crystal & symmetry & method & DOS at the Fermi level [per eV per atom] \\
\hline
BaNi4Ga6 & P-6m2 & r²SCAN & 0.35 \\
Cu3TiS4 & P-43m & r²SCAN & 0.87 \\